DFT results

Formula & Space group & System & Method & Lowest Γ-point phonon frequency excluding acoustic modes (imaginary reported as negative) [1/cm] \\
\hline
InSnSb & P3m1 & +0.75% uniaxial strain along [0001] & SevenNet-0 (machine-learned potential) & 61.33 \\